First-principles data

ScNbO₄ (P-4m2, #115) by MACE-MPA-0+D3(BJ) (machine-learned potential) → mean atomic volume 10.6 Å^3/atom
MgCd3Zn2O6 (Cm), -0.8% biaxial strain in the (001) plane by PBE+D3(BJ) → calculated minimum direct band gap 0.360 eV
GeSi₇ (Pm, #6) by DFT-PBEsol → unit-cell parameter a 6.353 Å, length of lattice vector b 3.847 Å, c lattice constant 6.655 Å, density 2.749 g/cm^3, mean nearest-neighbour distance 2.353 Å, lattice angle β of the conventional cell 90.00 deg
TiVO₄ (Pc, #7), +2.25% biaxial strain in the (001) plane by DFT-PBE → magnetic moment 0.17 μB/atom